Q: What does LAK on r2SCAN geometries give for an O atom (bonded to 3 Ga; 3.16 Å from the defect) at an O vacancy holding two H (charge +2; as one H on metal and a hydroxyl; the missing O was bonded to 2 In and 1 Zn; nearest metals In at 2.1 Å, Zn at 2.1 Å, In at 2.2 Å, Ga at 2.9 Å and Zn at 3.4 Å) in a-InGaZnO4 (cooling rate 3 K/ps) (remark: such values missed their lab check; a learned potential made the glass)?
A: The ¹⁷O quadrupolar coupling constant C_Q is 5.76 MHz.